Calculated properties

CsLiHfSe₃ in Cmcm
functional: DFT (r2SCAN)
magnetic moment: 0.00 μ_B/atom

wolframite-type MgMoO₄
functional: hybrid DFT (HSE06)
magnetic moment: 0.00 μ_B/atom

Th2RhSiP in P63/mmc
functional: DFT (r2SCAN)
magnetic moment: 0.00 μ_B/atom

CuC₄N₃ in P1
functional: r²SCAN+D4
magnetic moment: 0.00 μ_B/atom